| compound | space group | system | functional | remark | result |
|---|---|---|---|---|---|
| AuRu2Y3 | P4/mmm, No. 123 | (110) surface plane, d_slab = 9.6 Å | DFT-r2SCAN | - | theoretical bandgap 0.0 eV |
| Sn2In7 | P-31m, No. 162 | Pb_Sn, 1 out of 6 | DFT-HSE06 | doubtful: it includes the strain energy of another functional's geometry | energy of substitution -0.1 eV |
| Pb7STe6 | P-1, No. 2 | Al_Pb (site 4 of 4), 1 out of 14 | MACE-MPA-0 (machine-learned potential) | - | energy of substitution 0.0 eV |
| Pb2HgF6 | Immm | (110) surface, 10.0 Å film | r2SCAN+rVV10 | doubtful: it includes the strain energy of another functional's geometry | surface formation energy 0.4 J m-2 |
| Ag3CaSrBaO6 | Cm, No. 8 | - | SevenNet-l3i5 (machine-learned potential) | - | largest normal-mode wavenumber at the simulation cell's Brillouin-zone center 515.2 cm^-1 |
| Ti4CP2N | P-3m1, No. 164 | - | DFT-PBEsol | - | lowest optical phonon frequency at Γ (imaginary shown as negative) 163.2 cm^-1 |
| L12 TiPt3 | Pm-3m | Y substituting for Ti, 1 in 8 | HISS | - | density of states within about 0.4 eV of the Fermi energy 0.195 states/eV per atom |
| Zr6FeCo5 | Cmmm | (010) surface, 20.0 Å film | r2SCAN+rVV10 | - | density of states within about 0.2 eV of the Fermi energy 0.578 states/eV per atom; degree of spin polarisation around EF 24.19 %; largest local spin magnetic moment μ_spin 1.525 Bohr magnetons |
| hexagonal close-packed rubidium | - | neutral Rb_i, simulation box of 36 atoms | DFT-r2SCAN | - | largest displacement of a host atom 0.703 Å |
| YAcNa2Se4 | P2/m, No. 10 | neutral Vac_Se (next to 2 Ac, 3 Na and 1 Y), simulation box of 32 atoms | DFT-r2SCAN | - | average outward movement of the atoms coordinating the defect site -0.001 Å; largest displacement of a host atom 0.116 Å |
| AgPd | P-6m2, No. 187 | neutral Ag_Pd, simulation box of 36 atoms | DFT-r2SCAN | - | density of states within about 0.4 eV of the Fermi energy 0.433 states/eV per atom |
| Sr6Se2Te3S | Cm, No. 8 | - | DFT-HSE06 | - | theoretical bandgap 2.5 eV |
| Zn2Y3InGe2N8 | C2 | - | DFT-r2SCAN | - | theoretical bandgap 1.4 eV |
| Mo2Si5C7 | R3m | - | WC | - | density of states within about 0.4 eV of the Fermi energy 0.268 states/eV per atom |
| monoclinic BaBiO3 | C2/m | Mn substituting for Bi (site 1 of 2), 1 in 6 | DFT-HSE06 | doubtful: it includes the strain energy of another functional's geometry | energy of substitution -1.3 eV |
| IrRuMnGe | F-43m, No. 216 | (110) surface plane, d_slab = 4.2 Å | DFT-r2SCAN | doubtful | work function 4.5 eV |
| Sn2VTi2S10 | C2/m, No. 12 | nanosheet, layer number N = 1 | r2SCAN+D3(BJ) | - | formation energy -1.0 eV/atom |
| LaAcRb2Se4 | P2/m, No. 10 | Y_La, 1 out of 4 | DFT-r2SCAN | - | a-axis length 7.809 Å; b-axis lattice constant 4.506 Å; cell length c 8.385 Å; mean distance between the dopant and its 6 nearest neighbours 2.944 Å; atomic volume change ΔΩ/Ω0 -1.214 % |
| TiS2I2 | - | Cl_S (site 1 of 2) in a sheet, 1 out of 12 | DFT-PBEsol | - | total spin moment per cell 1 Bohr magnetons; largest local spin magnetic moment μ_spin 0.274 Bohr magnetons |
| WTa | Fd-3m, No. 227 | (311) surface plane, d_slab = 3.9 Å | PET-OMat-S (machine-learned potential) | - | surface formation energy 3.0 J m-2 |
| RhFrF6 | R-3, No. 148 | Cl_F, 1 out of 18 | DFT-r2SCAN | - | energy of substitution 1.6 eV |
| ScBr3 (scandium bromide) | R-3, No. 148 | nanosheet, layer number N = 1 | HSE06+D3 | - | conduction band minimum below the vacuum level 3.6 eV |
| Mg8CaSrGe6 | I4/mmm, No. 139 | - | DFT-PBEsol | - | formation energy -0.4 eV/atom |
| LaLiC2N4 | P21/m, No. 11 | Cd_Li, 1 out of 4 | DFT-HSE06 | doubtful | total spin moment per cell 0.500 Bohr magnetons; largest local spin magnetic moment μ_spin 0.102 Bohr magnetons |
| Sn2SiN4 | Imma, No. 74 | - | DFT-PBEsol | - | electron effective mass m* 0.16 m₀ |
| AgRh2Se4 | I41/amd, No. 141 | I_Se, 1 out of 16 | DFT-PBEsol | - | energy of substitution 0.2 eV |
| TiNi9Sb2 | P4/mmm | - | DFT-r2SCAN | - | density of states within about 0.4 eV of the Fermi energy 0.631 states/eV per atom |
| Pt3Rh | R-3m, No. 166 | (10-10) surface plane, d_slab = 7.9 Å | DFT-HSE06 | - | density of states within about 0.2 eV of the Fermi energy 1.039 states/eV per atom |
| GaPt4Sc5 | P4/mmm, No. 123 | - | SG4 | - | theoretical bandgap 0.0 eV |
| ScSe (scandium monoselenide) | P63/mmc, No. 194 | neutral B_i, supercell of 36 atoms, under scandium-rich conditions | DFT-r2SCAN | doubtful: it includes the strain energy of another functional's geometry | ΔEf 3.1 eV |
| ZrHfAs2S2 | Imm2, No. 44 | (100) surface plane, d_slab = 3.6 Å | MACE-MPA-0 (machine-learned potential) | - | surface formation energy 0.9 J m-2 |
| Ti2PS2 | R-3m, No. 166 | nanosheet, layer number N = 1 | rVV10 | - | work function 5.7 eV |